- LiNa₂N₃O₆ in Cm, neutral oxygen vacancy (V_O) (site 1 of 2), 24-atom host supercell: PBEsol (remark: doubtful) highest spin moment of any atom 0.867 μB
- TiTa2N3 in I4/mmm: r²SCAN density of states N(E) averaged over approximately EF ± 0.4 eV 0.404 states/eV per atom
- Sc₃Sb₃SeS₂Te₆, 2D form: PBEsol (remark: doubtful) E_vac − E_CBM 3.47 eV
- 1T-PtSe2 in P-3m1, P substituting for Se, under +1.6% of biaxial strain in the (0001) plane, 1 in 18: PBE+D3(BJ) substitution energy E_sub 0.24 eV
- NbTaAsP in Imm2, silicon substitutional on arsenic (Si_As), on 1 of 9 sublattice sites: r²SCAN density of states N(E) averaged over approximately EF ± 0.4 eV 0.224 states/eV per atom
- Au₅AgLi₂ in C222: MACE-MPA-0 (machine-learned potential) bulk modulus B0 90 GPa
- AuPt₃ in C2/c: MACE-MPA-0 (machine-learned potential) ΔEf 0.05 eV per atom
- Si₂CGe in P-4m2, arsenic substitutional on germanium (As_Ge), on 1 of 8 sublattice sites: PBE lattice parameter along the a axis 3.484 Å, lattice parameter c 5.093 Å, average distance from the dopant site to its 4 nearest neighbors 2.358 Å, ΔV_atom/V_atom 0.180 %
- (11-20)-oriented ZnSiN₂ surface in P3m1, 9.1 Å thick film: PBEsol+D3(BJ) ionization energy 5.17 eV
- 1T-TiSe₂, 2D form, thickness 1 layer: LDA (remark: doubtful: it includes the strain energy of another functional's geometry) ΔEf -1.08 eV per atom
- (001)-oriented rock-salt CsBr surface, 7.2 Å thick film: HSE06 E_vac − E_CBM 1.08 eV
- In₃AgNa₂S₆ in C2/m: LDA (remark: doubtful) electron effective mass 0.40 m₀
- (001)-oriented NiPd₂IrGe₂ surface in P-4m2, 19.3 Å thick film: PBE surface energy 1.16 J/m2
- MoSSe in Pnma: CHGNet 0.3.0+D3(BJ) (machine-learned potential) cell volume per atom 18.5 Å³ per atom
- SnAl₂Cd₃O₈ in Cm, neutral oxygen vacancy (V_O) (site 8 of 8), 28-atom host supercell: PBEsol+D3(BJ) calculated largest energy gap near the Fermi level 1.209 eV, calculated HOMO-LUMO energy gap ΔEHL 1.209 eV
- lautite (CuAsS) in Pnma, (010) surface, 3.8 Å film: PBE E_vac − E_CBM 4.87 eV